Computed values

Q: What does HSE06 on r2SCAN geometries give for a Ga atom (bonded to 4 O; 3.00 Å from the defect) at interstitial H (charge +1; as a hydroxyl; nearest metals Ga at 2.4 Å, Zn at 2.5 Å, Zn at 2.7 Å, Zn at 2.8 Å and Ga at 3.0 Å) in amorphous InGaZnO4 (a-InGaZnO4) (remark: such values missed their lab check; a learned potential made the glass)?
A: The NQCC C_Q for Ga-71 is 23.3 MHz.

Q: What does transition-state theory on r2SCAN+rVV10 give for one triplet O2 molecule in densified amorphous SiO2 (remark: not checked against measurements; the glass is a bond-switching model; the search can miss sites where the gas takes an electron or reacts; uncertain by an order of magnitude or more; a real film may be far more permeable; in some cells a lower path may be missing)?
A: The log10 of the permeability coefficient in mol/(m·s·Pa) at infinite dilution and 25 °C, median over 5 simulation cells is -42.0, the log10 of the permeability coefficient in mol/(m·s·Pa) at infinite dilution and 200 °C, median over 5 simulation cells is -32.3, the log10 of the permeability coefficient in mol/(m·s·Pa) at infinite dilution and 400 °C, median over 5 simulation cells is -27.3 and the log10 of the permeability coefficient in mol/(m·s·Pa) at infinite dilution and 900 °C, median over 5 simulation cells is -22.2.